crystal & case & theory & remark & 0 K dissociation energy [eV] \\
\hline
gas-phase dissociation WO2Me⁻ → W(O)Me⁻ + O & - & ωB97M-V//ωB97X-D3(BJ) & not checked against measurements & 7.91 \\
RhOCl2⁺ → RhCl2⁺ + O (gas phase) & - & ωB97M-V//ωB97X-D3(BJ) & not checked against measurements; a ground state's spin is unsure & 2.82 \\
Al(CF3)⁻(g) → Al(g) + CF3⁻(g) & - & ωB97M-V//ωB97X-D3(BJ) & not checked against measurements & 1.89 \\
gas-phase dissociation Si(NMe2)(OH)⁺ → Si(NMe2)⁺ + OH & - & ωB97M-V//ωB97X-D3(BJ) & not checked against measurements & 3.12 \\
gas-phase fragmentation of the rearranged CoOBr⁺ cation to CoBr⁺ and atomic oxygen & - & ωB97M-V//ωB97X-D3(BJ) & not checked against measurements; unsure, as CCSD(T) disagrees & 2.48 \\
Mo(NH2)3⁺ → NH2⁺ + Mo(NH2)2 (gas phase) & - & ωB97M-V//ωB97X-D3(BJ) & not checked against measurements & 7.97 \\
gas-phase dissociation NHiPr⁺ (rearranged) → NiPr⁺ (rearranged) + H & parent molecule: isopropylaminyl radical & ωB97M-V//ωB97X-D3(BJ) & not checked against measurements & 5.25 \\
the gas-phase dissociation VO(OH)2⁺ → V(OH)2⁺ + O & - & ωB97M-V//ωB97X-D3(BJ) & not checked against measurements; unsure, as CCSD(T) disagrees & 4.34 \\
gas-phase dissociation Mg(NMe2)(OH)⁺ → Mg(OH)⁺ + NMe2 & - & ωB97M-V//ωB97X-D3(BJ) & not checked against measurements; a structure keeps a stray imaginary mode & 2.88 \\
fragmentation pathway [WO2H]⁺ → WO2 + [H]⁺ (gas phase) & - & ωB97M-V//ωB97X-D3(BJ) & not checked against measurements; spin-contaminated & 7.69 \\
dissociation of MoSCl⁻ into MoS and Cl⁻ in the gas phase & - & ωB97M-V//ωB97X-D3(BJ) & not checked against measurements & 2.90 \\
gas-phase dissociation CF3CF=CHF⁻ → CF3CFCH + F⁻ & parent molecule: (Z)-1,2,3,3,3-pentafluoropropene & ωB97M-V//ωB97X-D3(BJ) & not checked against measurements; the ion is twisted about the double bond; the ion is at best metastable & 1.90 \\
Mn(OH)(CO)3⁺ → OH⁺ + Mn(CO)3 (gas phase) & - & ωB97M-V//ωB97X-D3(BJ) & not checked against measurements; the double hybrid and the other functionals disagree; far from the other functionals & 10.40 \\
gas-phase dissociation InMeBr⁺ → InMe + Br⁺ & - & ωB97M-V//ωB97X-D3(BJ) & not checked against measurements & 7.09 \\
gas-phase dissociation Co(CO)(NO)(CNMe)⁺ → Co(NO)(CNMe)⁺ + CO & CNMe: methyl isocyanide & ωB97M-V//ωB97X-D3(BJ) & not checked against measurements; far from the other functionals; spin-contaminated; a ground state's spin is unsure & 0.92 \\
gas-phase dissociation GeH3(iBu)⁺ → GeH3 + iBu⁺ (rearranged) & - & ωB97M-V//ωB97X-D3(BJ) & not checked against measurements & 0.32 \\